Calculated properties

Within DFT-PBEsol, cubic YNbO<sub>4</sub> (space group F-43m) (remark: doubtful) is found to have a hole mass (harmonic mean over directions) of 2.223 m_e.
rhombohedral HIrSSe (space group R3m) was studied in MS-PBEl, where its hole mass (harmonic mean over directions) equals 1.112 m_e.
Within DFT-r2SCAN, tetragonal CsMg<sub>4</sub>SbBi<sub>2</sub> (space group P4/mmm) is found to have a hole mass (harmonic mean over directions) of 0.727 m_e.
monoclinic Zn<sub>2</sub>SiGeN<sub>4</sub> (space group Pc) was studied in DFT-PBEsol, where its hole mass (harmonic mean over directions) equals 1.054 m_e, its shear modulus (Hill average) equals 107.8 GPa, its Young's modulus (Hill average) equals 272.8 GPa, its highest zone-centre vibration of the computed cell equals 859.2 cm⁻¹, its energy of mixing from ZnSiN2 and ZnGeN2 in the Pna21 structure equals 2.484 meV/atom and its Poisson's ratio (Hill average) equals 0.266.
Within rev-vdW-DF2, trigonal Hg<sub>4</sub>Sn<sub>3</sub>PbS<sub>4</sub> (space group P3m1) (remark: doubtful: the gap is so narrow that the bands may be inverted) is found to have a hole mass (harmonic mean over directions) of 0.564 m_e.
Within DFT-r2SCAN, RbNaSb2S4 (space group C2) is found to have a hole mass (harmonic mean over directions) of 0.861 m_e.
Within TASK, rhombohedral Cd<sub>2</sub>Hg<sub>2</sub>SeTe<sub>3</sub> (space group R3m) is found to have a hole mass (harmonic mean over directions) of 0.091 m_e.
cubic ZrRuTe (space group F-43m) was studied in DFT-PBEsol, where its hole mass (harmonic mean over directions) equals 0.701 m_e, its shear modulus (Hill average) equals 66.52 GPa, its Young's modulus (Hill average) equals 174.6 GPa, its elastic constant C11 equals 248.9 GPa and its elastic constant C12 equals 108.8 GPa.
rhombohedral CsBiS<sub>2</sub> (space group R-3m) was studied in DFT-PBEsol, where its hole mass (harmonic mean over directions) equals 0.722 m_e, its shear modulus (Hill average) equals 22.77 GPa, its Young's modulus (Hill average) equals 57.68 GPa, its elastic constant C11 equals 71.43 GPa and its elastic constant C12 equals 20.12 GPa.
cubic NaRa<sub>2</sub>O<sub>6</sub>Cl (space group Fm-3m) was studied in TM (remark: doubtful), where its hole mass (harmonic mean over directions) equals 2.861 m_e.
tetragonal ZnSiN<sub>2</sub> (space group I-42d) was studied in DFT-r2SCAN, where its hole mass (harmonic mean over directions) equals 1.183 m_e.
triclinic RbCdBiBr<sub>3</sub>Cl<sub>3</sub> (space group P1) was studied in SOGGA (remark: doubtful), where its hole mass (harmonic mean over directions) equals 3.762 m_e.
Within DFT-PBEsol, trigonal CaAl<sub>2</sub>C<sub>2</sub> (space group P-3m1) is found to have a hole mass (harmonic mean over directions) of 0.468 m_e, a shear modulus (Hill average) of 112.2 GPa, a Young's modulus (Hill average) of 261.7 GPa, an elastic constant C11 of 305.3 GPa and an elastic constant C12 of 64.93 GPa.
Pb5HgS6 (space group P-3m1) was studied in DFT-r2SCAN, where its hole mass (harmonic mean over directions) equals 0.287 m_e.
cubic KBa<sub>2</sub>ReO<sub>6</sub> (space group Fm-3m) was studied in SCAN (remark: doubtful), where its hole mass (harmonic mean over directions) equals 2.562 m_e.
Within DFT-r2SCAN, hexagonal KHBr<sub>2</sub> (space group P6<sub>3</sub>/mmc) is found to have a hole mass (harmonic mean over directions) of 1.524 m_e.
ZnCdP4 (space group Pc) was studied in DFT (LDA) (remark: doubtful), where its hole mass (harmonic mean over directions) equals 0.572 m_e.
tetragonal SrGeN<sub>2</sub> (space group I-42d) was studied in GLLB-SC, where its hole mass (harmonic mean over directions) equals 1.082 m_e.
monoclinic CsAlS<sub>2</sub> (space group C2/c) was studied in r2SCAN+D4, where its hole mass (harmonic mean over directions) equals 1.885 m_e and its highest zone-centre vibration of the computed cell equals 528.4 cm⁻¹.
Within MVS, orthorhombic PbGe<sub>2</sub>Si<sub>5</sub> (space group Pmm2) is found to have a hole mass (harmonic mean over directions) of 0.172 m_e.
Within PBEsol+U, monoclinic Cu<sub>2</sub>NiZrO<sub>4</sub> (space group P2/m) (remark: doubtful) is found to have a hole mass (harmonic mean over directions) of 2.103 m_e.
Within DFT-r2SCAN, Zn2PBr (space group I-42d) (remark: doubtful) is found to have a hole mass (harmonic mean over directions) of 0.741 m_e.
Within AK13, InGa3AlAs5 (space group R3m) is found to have a hole mass (harmonic mean over directions) of 0.243 m_e.
Mo3Te2SSe3 (space group Cm) was studied in rVV10, where its hole mass (harmonic mean over directions) equals 1.136 m_e, its shear modulus (Hill average) equals 26.38 GPa, its Young's modulus (Hill average) equals 66.57 GPa, its highest zone-centre vibration of the computed cell equals 367.2 cm⁻¹, its energy of mixing from MoSSe and MoTeSe in the Cm structure equals -1.61 meV/atom and its Poisson's ratio (Hill average) equals 0.262.
SnAs2O6F2 (space group P-3m1) was studied in optB86b-vdW (remark: doubtful), where its hole mass (harmonic mean over directions) equals 1.964 m_e.
Within optB86b-vdW, Rb2LuScS4 (space group P-3m1) is found to have a hole mass (harmonic mean over directions) of 0.598 m_e.
the potassium bismuth fluoride KBiF₄ (space group I4₁/amd) was studied in DFT-r2SCAN (remark: doubtful), where its hole mass (harmonic mean over directions) equals 3.444 m_e.
Within r2SCAN+D3(BJ)-ATM, SrCaHgF6 (space group Imm2) (remark: doubtful) is found to have a hole mass (harmonic mean over directions) of 3.503 m_e.
Within rSCAN, hexagonal RbCsSc<sub>2</sub>Se<sub>4</sub> (space group P-6m2) is found to have a hole mass (harmonic mean over directions) of 0.501 m_e.
hexagonal CsPbSb (space group P6<sub>3</sub>mc) was studied in MGGAC, where its hole mass (harmonic mean over directions) equals 0.428 m_e.
monoclinic Ga<sub>2</sub>Hf<sub>2</sub>O<sub>7</sub> (space group C2/m) was studied in DFT-PBEsol, where its hole mass (harmonic mean over directions) equals 1.692 m_e.
Na2PbSnCl6 (space group R3) was studied in DFT-r2SCAN, where its hole mass (harmonic mean over directions) equals 1.575 m_e.